formula; space group; case; method; wavenumber of the lowest-lying optical phonon at the Brillouin zone centre (negative if imaginary) [cm⁻¹]
orthorhombic As2Au4P2PbSi; Amm2; -; PET-OMat-S (machine-learned potential); -55.10
monoclinic Al3GaO6; Cm; -; r2SCAN; 163.1
P; -; sheet, +1.6% biaxial strain in its plane; PBE; 146.5
rhombohedral CdCuO6Sn2; R3; -; PBE; 102.9